Q: What does DFT-PBEsol give for cubic Hg₇Al (Fm3̄m, No. 225)?
A: The Poisson's ratio (Hill average) is 0.446, the longitudinal speed of sound in a polycrystal is 1.917 km/s, the transverse speed of sound in a polycrystal is 0.601 km/s and the elastic Debye temperature is 72.17 K.

Task: estimate the PET-OMat-S (machine-learned potential) result for monoclinic Cd₃Zn₈ (C2/m, No. 12).
Answer: lowest optical phonon at the zone centre (negative if imaginary) 29.41 cm⁻¹

Q: What does HSEsol give for Hf6Zn4InPb (I4/mmm) (+3% biaxial strain in the (001) plane)?
A: The computed band gap is 0.00 eV.

Q: What does PET-MAD-S 1.6 (machine-learned potential) give for tetragonal SrMgPd₂Cd (I4̄m2, No. 119)?
A: The shear modulus (Hill average) is 21.54 GPa, the Young's modulus (Hill average) is 58.23 GPa, the elastic constant C11 is 81.72 GPa, the elastic constant C12 is 47.67 GPa, the elastic constant C13 is 57.17 GPa and the elastic constant C33 is 114.1 GPa.

Task: estimate the DFT-r2SCAN result for monoclinic ordered Mo₀.₅W₂.₅Ir₂Ni (Cm, No. 8) (+2.4% biaxial (001) strain at constant perpendicular cell length).
Answer: computed band gap 0.00 eV

Task: estimate the PBEsol+DMFT result for monoclinic CuGeF₄ (C2/c, No. 15).
Answer: computed band gap 4.35 eV

Q: What does DFT-r2SCAN give for tetragonal Al₂CS (P4̄m2, No. 115)?
A: The lattice constant a is 3.443 Å, the lattice constant c is 5.131 Å, the density is 2.676 g/cm³ and the mean distance to the nearest neighbour is 2.068 Å.

Task: estimate the DFT-HSE06 result for orthorhombic ordered Cd₀.₂₅Zn₀.₇₅Se₀.₇₅Te₀.₂₅ (Ima2, No. 46).
Answer: density 5.383 g/cm³, mean distance to the nearest neighbour 2.524 Å, lattice constant a 8.387 Å, lattice constant b 8.367 Å and lattice constant c 11.84 Å

Q: What does DD-r²SCANH give for monoclinic ordered Cs₁.₅K₀.₅AgAs (Pm, No. 6) (same cell size and shape as Cs₃KAg₂P₂)?
A: The computed smallest direct gap is 2.019 eV.

Q: What does DFT-r2SCAN give for Ge5Si8C (R3m) (-3% biaxial strain in the (0001) plane)?
A: The lattice constant a is 3.698 Å, the lattice constant c is 66.34 Å, the density is 3.804 g/cm³, the mean distance to the nearest neighbour is 2.259 Å, the shortest distance from Si to its first shell of neighbours is 2.203 Å and the longest distance from Si to its first shell of neighbours is 2.389 Å.

Task: estimate the TASK result for monoclinic ordered Ba₀.₅Sr₀.₅O₂ (C2/m, No. 12).
Answer: computed band gap 4.02 eV

Q: What does DFT (LDA) give for BaSrAgCuO4 (Pmmm) (+3.6% shear strain between [100] and [001])?
A: The density of states within about 0.2 eV of the Fermi level is 0.216 states/eV per atom.

Task: estimate the DFT-HSE06 result for rhombohedral MgCoSn₂O₆ (R3, No. 146).
Answer: computed band gap 2.94 eV

As measured, PbZrO3 (Pbam) has a refractive index of 2.2 (at 589 nm, greatest principal value).
Q: What does G0W0+BSE give for cubic PbZrO₃ (Pm3̄m, No. 221) (remark: doubtful: the result may have an error that comes from the set-up or the analysis)?
A: The reflectance at 589 nm is 24.44 % and the refractive index at 589 nm is 2.955.

Q: What does DFT (LDA) give for cubic Cu₉In₄ (P4̄3m, No. 215) (pressure: 5 GPa)?
A: The density of states within about 0.4 eV of the Fermi level is 0.182 states/eV per atom.

Task: estimate the DFT-r2SCAN result for orthorhombic ordered KLi₂Sb₀.₅As₀.₅ (Pmm2, No. 25) (+2.25% equibiaxial strain in (001)).
Answer: longest distance from K to its first shell of neighbours 3.826 Å and strain normal to the (001) plane -1.675 %

Task: estimate the MACE-MPA-0 (machine-learned potential) result for NiAg8 (I4/mmm).
Answer: elastic constant C44 46.02 GPa, Poisson's ratio (Hill average) 0.352, longitudinal speed of sound in a polycrystal 3.588 km/s, transverse speed of sound in a polycrystal 1.716 km/s and elastic Debye temperature 222.5 K

Q: What does optB88-vdW give for orthorhombic Zr₃Al₄ (Immm, No. 71)?
A: The density of states within about 0.2 eV of the Fermi level is 0.439 states/eV per atom.

Q: What does PET-OMAD-S (machine-learned potential) give for tetragonal Lu₃Ru₂Al (P4/mmm, No. 123)?
A: The volume is 19.0 Å³ per atom.

Task: estimate the rVV10 result for tetragonal TaMnCu₆ (P4/mmm, No. 123).
Answer: volume 13.4 Å³ per atom

Task: estimate the DFT-r2SCAN result for monoclinic Ba₂Zn₂In (C2/c, No. 15).
Answer: density 5.579 g/cm³, mean distance to the nearest neighbour 3.038 Å, lattice constant b 6.547 Å and β of the conventional cell 103.3 °

Task: estimate the DFT-r2SCAN result for monoclinic W₂Ru₄IrPt (C2, No. 5) (atomic ordering with C2 symmetry).
Answer: volume 14.2 Å³ per atom

Q: What does revM06 give for C6Br2N4S2 (P21/c) (at 6 GPa)?
A: The computed band gap is 2.80 eV.

Task: estimate the HISS result for Ta2CrCu (P4/mmm).
Answer: density of states within about 0.2 eV of the Fermi level 0.646 states/eV per atom, mean Fermi velocity 3.788 10⁵ m/s, shear modulus (Hill average) 55.89 GPa, Young's modulus (Hill average) 154.3 GPa, elastic constant C11 351.0 GPa and elastic constant C12 161.4 GPa